DFT results

| compound | space group | system | functional | result |
|---|---|---|---|---|
| monoclinic Mg2N3Nb | C2/c, #15 | - | PET-MAD-S 1.6+D3(BJ) (machine-learned potential) | volume per atom 12.1 Å³/atom |
| zircon-type HfO4Si | - | (110) in-plane biaxial strain of -1% | r²SCAN | lowest zone-centre optic mode frequency (negative when imaginary) 136.9 cm-1 |